Simulation summary

When HfNbAu in P4/nmm is calculated with SevenNet-0 (machine-learned potential), the E_form is -0.38 eV per atom.
We ran r2SCAN on monoclinic Co2FeRh6Ti3 in C2/m, No. 12 (remark: not the ground state; doubtful: it relaxed to a cell whose proportions differ from the given one's by over 8%) and found that its mean density of states in a window of roughly ±0.4 eV centred on EF is 0.603 states/eV per atom, its spin polarization near the Fermi level is -48.65 %, its Hill shear modulus is 83.76 GPa, its E_VRH is 222.3 GPa, its largest normal-mode wavenumber at the simulation cell's Brillouin-zone center is 282.9 cm^-1 and its highest spin moment of any atom is 3.375 μB.
When the tetragonal InPt4(100) surface in I4/m, No. 87 (6.3 Å thick) is calculated with PBEsol, the surface energy is 1.82 J m-2.
When trigonal Zr2Hf2Se5Te3 in P3m1, No. 156 is calculated with rMS-RPBEl, the mean density of states in a window of roughly ±0.4 eV centred on EF is 0.227 states/eV per atom.
We ran MACE-MPA-0 (machine-learned potential) on a bismuth-for-antimony substitution (site 6 of 6) in triclinic Sb6Se2Te7 in P1, No. 1 (1 out of 12) (remark: doubtful: it includes the strain energy of another functional's geometry) and found that its substitution energy is -0.29 eV.
When a sheet of 1T-TaS2 in P-3m1 (5 layers) is calculated with rev-vdW-DF2, the cleavage energy is 0.44 J m-2.
We ran r2SCAN on tetragonal Au4HfMg3 in P4/mmm, No. 123 and found that its E_form is -0.58 eV per atom.
We ran r2SCAN on a neutral vacancy on the copper sublattice in hexagonal CuPtNb in P-6m2, No. 187 (periodic cell with 36 atoms) and found that its mean density of states in a window of roughly ±0.4 eV centred on EF is 0.595 states/eV per atom.
We ran r²SCAN+D3(BJ)-ATM on the monoclinic InZn3Ca2(010) surface in Cm, No. 8 (9.1 Å thick) and found that its work function is 3.67 eV.
When cubic TaHoBa2O6 in Fm-3m, No. 225 is calculated with HSE06, the highest spin moment of any atom is 3.936 μB.
When Ta substituting for Zr in Hf2Zr2Al3 in P6/mmm (1 in 12) is calculated with MS-B86bl, the mean density of states in a window of roughly ±0.4 eV centred on EF is 0.561 states/eV per atom.
When monoclinic Ni4Hf3Ge2Si2 in C2/m, No. 12 is calculated with PBEsol, the mean density of states in a window of roughly ±0.4 eV centred on EF is 0.367 states/eV per atom.